Simulation summary

Q: What does rev-vdW-DF2 give for the reaction SiH3N(CH3)2* → SiH2N(CH3)2* + H* on Ni/Si-terminated NiSi(111) precovered with 3.5 N(CH3)2 per nm² (1.16 nm² cell) (remark: this method missed its lab check on clean surfaces' barriers; the barrier may be far too high, as the path may not begin at the reactant's lowest pose; getting through the layer probably has a higher barrier; it binds differently on the clean surface; the clean surface's value is doubtful)?
A: The TS energy shift, covered minus clean surface, gas-referenced is 1.23 eV.

Task: estimate the r²SCAN+rVV10//rev-vdW-DF2 result for the dissociation of adsorbed SiH3CH3 into adsorbed CH3 and SiH3 on Si-terminated NbSi2(10-12) with 9.1 preadsorbed Cl atoms per nm² (1.53 nm² cell) (remark: the same calculation in rev-vdW-DF2 missed its lab check on clean surfaces' barriers; the layer has a lower arrangement that the search missed; the surface itself rearranges; the layer rearranges into a lower form than its reference; the search may have missed a lower arrangement of the layer; may include a further rebuilding of the surface; the clean surface was searched harder than the layer; only an estimate, as no saddle converged; it binds differently on the clean surface).
Answer: TS energy shift, covered minus clean surface, gas-referenced 0.71 eV

Q: What does rev-vdW-DF2 give for the reaction CH3OH* → CH3O* + H* on Ir(111) precovered with 2.5 Me-amd per nm² (1.61 nm² cell, Me-amd: N,N'-dimethylacetamidinate) (remark: this method missed its lab check on clean surfaces' barriers; it binds differently on the clean surface; the clean surface's cell may differ in width)?
A: The TS energy shift, covered minus clean surface, gas-referenced is -0.02 eV.

Task: estimate the rev-vdW-DF2 result for the reaction IrCl(CO)3* → IrCl(CO)2* + CO* on Al/Ir-terminated IrAl(110) precovered with 15.6 Ir per nm² (1.02 nm² cell) (remark: this method missed its lab check on clean surfaces' barriers; the barrier may be far too high, as the path may not begin at the reactant's lowest pose; the clean surface's value is doubtful).
Answer: TS energy shift, covered minus clean surface, gas-referenced -0.52 eV

Q: What does rev-vdW-DF2 give for the reaction Ru(Me-amd)2(CO)2* → Ru(Me-amd)(CO)2* + Me-amd* on Ru(0001) precovered with 5.7 NH per nm² (1.59 nm² cell, Me-amd: N,N'-dimethylacetamidinate) (remark: this method missed its lab check on clean surfaces' barriers; the clean surface was searched harder than the layer; it binds differently on the clean surface)?
A: The TS energy shift, covered minus clean surface, gas-referenced is 1.68 eV.

Task: estimate the optB88-vdW//rev-vdW-DF2 result for the reaction MoH2Cp2* → MoHCp2* + H* on Mo(110) precovered with 6.8 O per nm² (1.75 nm² cell) (remark: the same calculation in rev-vdW-DF2 missed its lab check on clean surfaces' barriers).
Answer: TS energy shift, covered minus clean surface, gas-referenced 0.69 eV

Q: What does optB88-vdW//rev-vdW-DF2 give for the reaction Rh(CH2CHCHCH2)(Cp)* + O* → Rh(CH2CHCCH2)(Cp)* + OH* on Rh(111) precovered with 10.2 O per nm² (1.57 nm² cell) (remark: the same calculation in rev-vdW-DF2 missed its lab check on clean surfaces' barriers; the barrier may be too high, as the path starts above the reactants' lowest state; the clean surface was searched harder than the layer; the clean surface's cell may differ in width; it binds differently on the clean surface)?
A: The TS energy shift, covered minus clean surface, gas-referenced is 2.36 eV.

Task: estimate the rev-vdW-DF2 result for the reaction NiCp(NO)* → Ni(cyclo[CCHCHCHCH])(NO)* + H* on Si-terminated NiSi2(111) precovered with 5.2 I per nm² (1.15 nm² cell) (remark: this method missed its lab check on clean surfaces' barriers; it binds differently on the clean surface).
Answer: TS energy shift, covered minus clean surface, gas-referenced 0.85 eV

Task: estimate the r²SCAN+rVV10//rev-vdW-DF2 result for the reaction Al(CH3)2Cl* → Al(CH3)Cl* + CH3* on Al-terminated RuAl(100) precovered with 2.5 Me-amd per nm² (1.61 nm² cell, Me-amd: N,N'-dimethylacetamidinate) (remark: the same calculation in rev-vdW-DF2 missed its lab check on clean surfaces' barriers; the layer rearranges into a higher form than its reference, and a lower one may exist; the clean surface's cell may differ in width).
Answer: TS energy shift, covered minus clean surface, gas-referenced 0.14 eV

Q: What does optB88-vdW//rev-vdW-DF2 give for AlH(CH3)2* → AlH(CH3)* + CH3* over Al3Sc(111) terminated by Al and Sc, CH3 precoverage 8.6 nm⁻² (1.16 nm² cell) (remark: the same calculation in rev-vdW-DF2 missed its lab check on clean surfaces' barriers; it binds differently on the clean surface)?
A: The TS energy shift, covered minus clean surface, gas-referenced is 2.10 eV.

Q: What does RPBE//rev-vdW-DF2 give for the reaction Si2Cl6* → 2 SiCl3* on Si-terminated CoSi2(111) precovered with 16.1 Si per nm² (1.12 nm² cell) (remark: a lower path, on which other bonds change too, may exist; only an estimate, as no saddle converged; the clean surface's value is doubtful)?
A: The TS energy shift, covered minus clean surface, gas-referenced is -0.22 eV.

Q: What does RPBE//rev-vdW-DF2 give for surface reaction SiH3CH3* → CH3* + SiH3* over Si-terminated C54-phase TiSi2(111) pre-covered by 4.4 adsorbed CH3CH(CH3)O per square nanometre (1.36 nm² cell) (remark: the layer has a lower arrangement that the search missed; the surface itself rearranges; counts from the reactant's rearranged layer; the top may be too high, as its layer is in a higher form than the reactant's; the search may have missed a lower arrangement of the layer; it binds differently on the clean surface)?
A: The TS energy shift, covered minus clean surface, gas-referenced is 1.58 eV.

Q: What does RPBE//rev-vdW-DF2 give for CoCl2* → CoCl* + Cl* on Co/Si-terminated CoSi(100) with 8.5 Cl/nm² preadsorbed (1.17 nm² cell) (remark: the barrier may be too high, as the path starts above the reactants' lowest state; the surface itself rearranges; the layer rearranges into a higher form than its reference, and a lower one may exist; only an estimate, as no saddle converged)?
A: The TS energy shift, covered minus clean surface, gas-referenced is 4.43 eV.

Task: estimate the optB88-vdW//rev-vdW-DF2 result for the reaction SiH3Cl* → SiH3* + Cl* on Si-terminated Mo3Si(110) precovered with 17.0 O per nm² (1.35 nm² cell) (remark: the same calculation in rev-vdW-DF2 missed its lab check on clean surfaces' barriers; the layer has a lower arrangement that the search missed; the barrier may be too high, as the path starts above the reactants' lowest state; the surface itself rearranges; counts from the reactant's rearranged layer; the top may be too high, as its layer is in a higher form than the reactant's; the search may have missed a lower arrangement of the layer; may include a further rebuilding of the surface; it binds differently on the clean surface).
Answer: TS energy shift, covered minus clean surface, gas-referenced 3.64 eV

Q: What does optB88-vdW//rev-vdW-DF2 give for the reaction H2* → 2 H* on Si-terminated tetragonal WSi2(112) precovered with 9.6 Cl per nm² (1.24 nm² cell) (remark: the same calculation in rev-vdW-DF2 missed its lab check on clean surfaces' barriers; the barrier may be far too high, as the path may not begin at the reactant's lowest pose; the saddle has no imaginary mode on a rigid slab; the surface itself rearranges; counts from the reactant's rearranged layer; the search may have missed a lower arrangement of the layer; may include a further rebuilding of the surface; DFT didn't follow the whole path; it binds differently on the clean surface)?
A: The TS energy shift, covered minus clean surface, gas-referenced is 0.00 eV.

Task: estimate the RPBE//rev-vdW-DF2 result for the reaction Al(C2H5)3* → Al(C2H5)2* + C2H5* on Al-terminated γ-TiAl(110) precovered with 7.3 Br per nm² (1.37 nm² cell) (remark: the layer has a lower arrangement that the search missed; the saddle has no imaginary mode on a rigid slab; the surface itself rearranges; may include a further rebuilding of the surface; the saddle is mainly another motion than the bond's breaking; the clean surface's value is doubtful; it binds differently on the clean surface).
Answer: TS energy shift, covered minus clean surface, gas-referenced 0.31 eV